With HSE, we obtain for ordered Ga<sub>0.5</sub>Al<sub>0.5</sub>Cl<sub>2</sub> in P2<sub>1</sub>/c (remark: doubtful: it includes the strain energy of another functional's geometry) a ΔE<sub>f</sub> of -1.39 eV per atom. Calculations on FeCo4Ni8 in C2/m with PBEsol+DMFT yield a maximum long-time d-shell magnetic moment in the paramagnetic phase of 2.220 μB and a maximum instantaneous local moment of a d shell of 2.571 μB. With DD-RSH-CAM, we obtain for a Se atom occupying a Cl lattice site (Se<sub>Cl</sub>) in K<sub>2</sub>SCl<sub>6</sub> in Fm-3m (1 in 24) (remark: doubtful) a computed width of the largest electronic gap close to E<sub>F</sub> of 2.245 eV and a computed HOMO-LUMO gap of 2.245 eV. With r²SCAN, we obtain for the neutral Al vacancy (V<sub>Al</sub>) (next to 8 Cu and 4 Ni) in NiCu<sub>5</sub>Al<sub>2</sub> in P4/mmm (32-atom cell, from the pure elements) an E<sub>form</sub> of 2.65 eV.